First-principles data

When a VP4/Si (100) stack is calculated with DFT-r2SCAN, the interface energy is 1.08 J/m^2.
We ran DFT-r2SCAN on a Zr/InGaP2 (001) stack and found that its interface energy is -2.19 J/m^2.
We ran DFT-r2SCAN on LaRh3 on GaAs(001) and found that its interface energy is -0.51 J/m^2.
When an In/α-Ga2O3 (0001) stack is calculated with DFT-r2SCAN, the interface energy is 0.83 J/m^2.
When LaB6 on InAlAs2(110) is calculated with DFT-r2SCAN, the interface energy is 1.17 J/m^2.
When a RhSi/Si (100) stack, with segregated C is calculated with DFT-r2SCAN, the interface energy is 1.46 J/m^2.
We ran DFT-r2SCAN on ZrIr2 on GaN(10-10) and found that its interface energy is 1.22 J/m^2.
We ran DFT-r2SCAN on a VNi2/CdZnTe2 (001) stack and found that its interface energy is 1.26 J/m^2.